First-principles data

We ran r²SCAN with spin–orbit coupling on electrons in hexagonal Na3P in P63/mmc and found that its (PF/τ)_max (300 K) is 1.5 ×10¹⁰ W/(m K² s), its (PF/τ)_max (600 K) is 4.1 ×10¹⁰ W/(m K² s) and its (PF/τ)_max (900 K) is 7.3 ×10¹⁰ W/(m K² s).
We ran r²SCAN with spin–orbit coupling on electrons in Ag<sub>2</sub>HgGeTe<sub>2</sub>Se<sub>2</sub> in C2 (remark: The undoped crystal's own electrons and holes change the coefficient by 10 μV/K or more up to 10¹⁸ per cm³ at 600 K and up to 10¹⁹ at 900 K, and the second set's often at heavier doping and lower temperature too. Those values hang on the gap, and on giving electrons and holes the same relaxation time. r2SCAN usually makes a gap too narrow. HSE06 gives these bands a gap of 0.46 eV) and found that its largest ratio of power factor to scattering time at room temperature with a thermopower of at least 100 μV/K in magnitude is 1.0 ×10¹⁰ W/(m K² s) and its largest ratio of power factor to scattering time at 600 K with a thermopower of at least 100 μV/K in magnitude is 16 ×10¹⁰ W/(m K² s).
We ran HSE06 with spin–orbit coupling on electrons in SrY<sub>2</sub>GeN<sub>4</sub> in Cmcm and found that its largest ratio of power factor to scattering time at room temperature with a thermopower of at least 100 μV/K in magnitude is 3.6 ×10¹⁰ W/(m K² s), its largest ratio of power factor to scattering time at 600 K with a thermopower of at least 100 μV/K in magnitude is 11 ×10¹⁰ W/(m K² s) and its largest ratio of power factor to scattering time at 900 K with a thermopower of at least 100 μV/K in magnitude is 23 ×10¹⁰ W/(m K² s).
We ran r²SCAN with spin–orbit coupling on electrons in Ag2BeSiS4 in I-4 and found that its largest ratio of power factor to scattering time at room temperature with a thermopower of at least 100 μV/K in magnitude is 2.1 ×10¹⁰ W/(m K² s) and its largest ratio of power factor to scattering time at 600 K with a thermopower of at least 100 μV/K in magnitude is 11 ×10¹⁰ W/(m K² s).